First-principles data

## aluminum (Al) in No. 225, free-standing (111) slab, 0.69 nm thick,, slab of 3 atomic layers, ordered O adlayer (7.3 atoms/nm²) on the top surface
DFT (r2SCAN) results
remark: not checked against measurements
adsorption energy per O atom (against ½ O2, negative if bound, without zero-point energy): -4.93 eV

## TiSi2 in Fddd, free-standing 1.7 nm thick (001) film, with a the shortest axis and c the longest, 8 atomic layers, with 5.1 O atoms/nm² adsorbed in an ordered layer on the top face
DFT (r2SCAN) results
remark: not checked against measurements
adsorption energy per O atom (against ½ O2, negative if bound, without zero-point energy): -3.69 eV